Calculated properties

CaVSe3 (Pnma) by r2SCAN+rVV10 => theoretical electronic band gap 0.0 eV
Sr2Zr3O8 (C2/m) by r²SCAN => theoretical lowest direct bandgap 4.631 eV
CdTeMoO6 (P21212), on the lattice of CoTeMoO6 by r2SCANh => theoretical lowest direct bandgap 3.986 eV; vs observed: unstrained CdTeMoO6 (tetragonal, P-421m): band gap = 3.59 eV
YPd2Zn (R-3m) by r²SCAN => volume 19 Å³/atom
HfSi4C5 (R3m) by MACE-MPA-0 (machine-learned potential) => volume 12 Å³/atom
LaAsS4 (I41/a) by mBJ => theoretical electronic band gap 1.1 eV
Mn3Co4Al (Fmmm) by r²SCAN => volume 11 Å³/atom
InMn2Rh3 (P4/mmm) by GGA-PBEsol => reflectance (589 nm) 54.63 %, extinction coefficient κ (λ = 589 nm) 3.251, RI at 193 nm 1.391, extinction coefficient κ (λ = 193 nm) 1.829